{"compound": "CdMnSSe", "space_group": "R3m", "method": "SevenNet-l3i5 (machine-learned potential)", "remark": "not the ground state", "elastic constant C44 [GPa]": 25.91, "Poisson's ratio (Hill average)": 0.317, "longitudinal speed of sound in a polycrystal [km/s]": 4.296, "transverse speed of sound in a polycrystal [km/s]": 2.223, "elastic Debye temperature [K]": 269.5}
{"compound": "Cd2SeTe", "space_group": "R3m", "system": "(11-20) surface, 8.9 Å film", "method": "vdW-DF", "ionization potential [eV]": 5.54}